* monoclinic ZrMoSi<sub>4</sub> (P2, no. 3), under biaxial strain of +1.6% in the (010) plane, other dimensions fixed: r²SCAN average nearest-neighbour interatomic distance 2.576 Å, shortest Zr nearest-neighbour distance 2.648 Å, maximum first-shell bond length around zirconium 3.339 Å
* Ta3N5 (Imm2), +1.5% biaxial strain in the (001) plane: LDA hole eff. mass (directional harmonic avg.) 1.176 m₀, strain energy per atom 8.425 meV/atom, average in-plane stress (tensile positive) 8.066 GPa
* hexagonal Cr<sub>3</sub>C<sub>2</sub>N (P-62m, no. 189), +0.8% (0001) biaxial strain: PET-MAD-S 1.6 (machine-learned potential) strain energy per atom 1.696 meV/atom, average in-plane stress (tensile positive) 4.205 GPa
* monoclinic InVSe<sub>4</sub> (P2<sub>1</sub>/c, no. 14), -1% strain applied along the [010] axis: LDA net spin moment 0.23 μB/atom
* orthorhombic NaLiB<sub>2</sub>F<sub>8</sub> (Amm2, no. 38), -0.5% (010) biaxial strain: GGA-PBEsol a 6.556 Å, unit cell dimension b 6.536 Å, unit-cell edge length c 6.306 Å, volumetric mass density 2.502 g/cm³, average nearest-neighbour interatomic distance 1.533 Å, shortest B nearest-neighbour distance 1.401 Å
* hexagonal NbAl<sub>5</sub> (P6<sub>3</sub>22, no. 182), +1.6% strain applied along the [0001] axis: AM05 (remark: doubtful: the average over energy may be far from the value at the Fermi level itself, and can even change the other way) electronic DOS in a window of about ±0.4 eV centered on the Fermi energy 0.504 states/eV per atom
* tetragonal CuAsTe<sub>2</sub> (P-4m2, no. 115): PET-OMat-S (machine-learned potential) volume per atom 28.9 A^3/atom
* trigonal YLuGaN<sub>3</sub> (P3m1, no. 156): LDA average electron effective mass 0.31 m₀